DFT results

Crystal & Space group & Functional & Bulk modulus [GPa] \\
\hline
cubic MgUSr$_{2}$O$_{6}$ & Fm-3m & GGA-PBEsol & 120 \\